First-principles data

According to r2SCAN, BaCaMg4P4 [P2/m, #10] (+3% (100) biaxial strain, out-of-plane dimension fixed) has a m_e* of 0.39 m_0.

According to r2SCAN, TiO2(B) [C2/m] has a m_e* of 2.11 m_0. In the lab, TiO2 (anatase, I41/amd) shows an electron mass of 1 m_e (smallest effective mass, slightly oxygen-deficient).

At the WC level, Tl3AsS3 [R3m, #160] (shear strain of +6.75% between the [0001] and [11-20] directions) shows a m_e* of 0.30 m_0.

At the r2SCAN+rVV10 level, MoBr6 [Im-3m, #229] shows a m_e* of 1.61 m_0.

At the r2SCAN level, cubic SrZrO3 shows a m_e* of 0.51 m_0.

According to PBE, Zr3Si3N8 [P-6] has a m_e* of 0.47 m_0.

At the PBEsol level, rocksalt CsH shows a m_e* of 0.44 m_0.

According to GLLB-SC, K2PtC2 [P-3m1, #164] (uniaxial [11-20] strain of +2%) (remark: doubtful) has a m_e* of 0.36 m_0.

At the GFN1-xTB (tight binding) level, SnSi5Ge6 [Pm, #6] (uniaxial ε_[100] = +1.6%, ε_⊥ = 0) (remark: doubtful: the gap is so narrow that the bands may be inverted) shows a m_e* of 0.32 m_0.

According to revTPSS, ZrGeSi2O8 [P3m1, #156] has a m_e* of 0.72 m_0.

According to PW91, SnSiC2 [P3m1, #156] (uniaxial [0001] strain of -2%) has a m_e* of 0.39 m_0.

At the PBE+D3 level, Li2SrGeS4 [I-42m, #121] ((001)-plane biaxial strain: +0.8%) shows a m_e* of 0.46 m_0.

According to MS2, InGaAl2AsP2Sb [Pm] has a m_e* of 0.18 m_0.

At the r2SCAN level, CaCl2-type CaBr2 [Pnnm, #58] shows a m_e* of 0.80 m_0.

According to LDA, Ge5SiN8 [Pm, #6] (uniaxial [010] strain of +1%) has a m_e* of 0.32 m_0.

At the r2SCAN level, MgCdZn2O4 [P3m1, #156] shows a m_e* of 0.25 m_0.

At the LAK level, Sr2HfSnO6 [C2/m, #12] shows a m_e* of 0.40 m_0.

At the AM05 level, NaAlH4 [P42/nmc] shows a m_e* of 0.69 m_0.

According to PBEsol, a sheet of Bi2Se3 has a m_e* of 0.14 m_0.

At the PBEsol level, Mg6SeTe5 [Cmmm, #65] shows a m_e* of 0.22 m_0.

According to PBEsol, ferroelectric LiNbO3 ((11-20)-plane biaxial strain: -1.5%) (remark: doubtful) has a m_e* of 1.22 m_0.

At the r2SCAN level, SnSi3C4 [Amm2] (+1.6% uniaxial strain along [100]) shows a m_e* of 0.29 m_0.

According to PBEsol, GaAl4As5 [Cm] (remark: doubtful) has a m_e* of 0.32 m_0.

According to PBE, LaScO3 [R-3c, #167] (at p = 2 GPa) has a m_e* of 1.14 m_0.